Calculated properties

| formula | functional | reaction entropy change ΔS at 298 K and a pressure of 1 bar [J/(mol K)] | ΔZPE of reaction [kJ mol⁻¹] |
|---|---|---|---|
| gas-phase reaction Sn(CH₃)₄ + HBr → Sn(CH₃)₃Br + CH₄ | ωB97X-D3(BJ) | 1.4 | 10.2 |
| reaction of Ga(CH₃)₃ with Si₂Cl₆ to form Ga(SiCl₃)(CH₃)₂ and SiCl₃CH₃ in the gas phase | ωB97X-D3(BJ) | 21.0 | 3.4 |
| gas-phase reaction of MoBr₄ with CH₃CH(CH₃)OH to form Mo(CH₃CH(CH₃)O)Br₃ by proton transfer and HBr elimination | ωB97X-D3(BJ) | -12.5 | -11.4 |
| gas-phase reaction SiH₂I₂ + CH₃SH → SiH₂ISCH₃ + HI | ωB97X-D3(BJ) | -9.2 | -5.4 |